First-principles data

| Formula | Symmetry | Case | Theory | Result |
|---|---|---|---|---|
| HfZrCN | P3m1 | - | r2SCAN+SOC | density of states within about 0.4 eV of the Fermi energy 0.237 states/eV per atom |
| La2Cu3Si | P6_3/mmc | (10-10) surface plane, thickness t = 14.3 Å | HSE06 | electron work function 2.58 eV |
| Li2Ba2PSb | P-6m2 | (11-20) surface plane, thickness t = 9.4 Å | r2SCAN+D4 | conduction band minimum below the vacuum level 1.89 eV |
| MgIn2 | C2/c | Cd substituting for Mg, 1 in 8 | HSE06 | density of states within about 0.4 eV of the Fermi energy 0.359 states/eV per atom |
| La4Pt3Au | Pmm2 | neutral La monovacancy (VLa) (next to 4 Au and 3 Pt), 32-atom simulation cell | r2SCAN | density of states within about 0.4 eV of the Fermi energy 0.742 states/eV per atom |
| HfPtZn | P-62m | - | r2SCAN-L | density of states within about 0.4 eV of the Fermi energy 0.586 states/eV per atom |
| perovskite LaZrNO2 | - | C-for-N substitution (CN), site fraction 1/8 | r2SCAN+D3(BJ) | substitutional energy 4.29 eV |
| Y2Ru2BSi2 | C2/m | Cl-for-B substitution (ClB), site fraction 1/4 | r2SCAN+D3(BJ)-ATM | density of states within about 0.4 eV of the Fermi energy 0.441 states/eV per atom |
| FeCo2PtNi4 | Pmmm | neutral Ni-on-Co antisite, 32-atom cell, from the pure elements | PBEsol | formation energy E_f -0.12 eV |
| IrCuZnGa | - | (100) slab, around 10 Å in thickness | HSEsol | calculated band-gap energy 0.00 eV |
| RbKC2O2 | Cmcm | - | HSE06 | average volume per atom 17.9 Å3/atom |
| AuSnAs | C2 | - | PBEsol | calculated band-gap energy 0.00 eV |